According to ωB97M-V/SMD//B3LYP-D4, the splitting of Si(CH₂SiH₃)(OH)₂-NHSiH₃ (model cluster for SiCN) at its Si–N bond by aqueous HF with two etchant molecules taking part (3 additional explicit water molecules, 1 M preassociated etchant, associative pathway) (remark: this method missed its lab check; ωB97M-V's Si-N barriers are far below those from measured etch rates) has an in vacuo electronic energy contribution to the free energy of activation at 25 °C of -2.6 kJ mol⁻¹, a solvation part of ΔG_act (continuum model, T = 25 °C) of -23.9 kJ mol⁻¹, a zero-point energy contribution to the Gibbs free energy of activation at 25 °C of 12.1 kJ mol⁻¹, a thermal enthalpy component of the free energy barrier at 25 °C of -0.1 kJ mol⁻¹ and a −TΔS contribution to ΔG‡ at 25 °C of 55.0 kJ mol⁻¹.
According to rev-vdW-DF2//r²SCAN+rVV10, the etch reaction CaF2(s) + 2 CO(g) → CaF2(CO)2(g) of bulk CaF2 (Fm-3m) (remark: only r2SCAN+rVV10 has a lab check's verdict) has a net reaction energy per atom removed of 3.43 eV.
According to HSE06, Bi replacing In in cubic In₂O₃ (charge +1, spin 1/2, on the In site with 6 O at a mean 2.19 Å, about C2 symmetry, nucleus: O with 1 Bi at 2.17 Å and 3 In at 2.21 to 2.26 Å, 2.17 Å from the atom with the most spin, mean of 2 alike) has a ¹⁷O principal hyperfine coupling constant (smallest in magnitude) of -41.0 MHz, an intermediate-magnitude principal value of the ¹⁷O hyperfine tensor of -41.2 MHz, a largest-magnitude principal value of the ¹⁷O hyperfine tensor of -110 MHz and a core-polarisation term of the isotropic ¹⁷O HFCC of 19.1 MHz.
At the ωB97M-V/SMD//B3LYP-D4 level, Ga-Sb bond breaking by HF(aq) in GaSb modeled as a Ga(OH)₂(H₂O)-SbH₂ cluster (explicit solvation by 3 further H2O, 1 mol dm⁻³ etchant, mechanism in which the metal first coordinates the new ligand) (remark: this method missed its lab check; the metal has fewer neighbors than in many solids, so may react far more easily than its film; the metal may hold too few waters; ωB97M-V's barriers on metals are below measured ones) shows a solvation part of ΔG_act (continuum model, T = 25 °C) of -38.3 kJ mol⁻¹, a zero-point energy contribution to the Gibbs free energy of activation at 25 °C of -2.1 kJ mol⁻¹, a thermal enthalpy component of the free energy barrier at 25 °C of -4.2 kJ mol⁻¹ and a −TΔS contribution to ΔG‡ at 25 °C of 10.5 kJ mol⁻¹.